Calculated properties

HSE06 ΔSCF on r2SCAN geometries gives a hydroxyl's O at interstitial H (charge +1) in amorphous InGaZnO4 (cooled at 270 K/ps) (remark: a learned potential made the glass; without the cell's charged background, about 0.2 eV higher per unit of positive charge; some sites include a lasting rearrangement of the glass) a ΔEB(O 1s) averaged over the 5 sites with a first coordination shell of 1 In and 2 Zn, measured from the mean O value in the film without defects of 1.49 eV.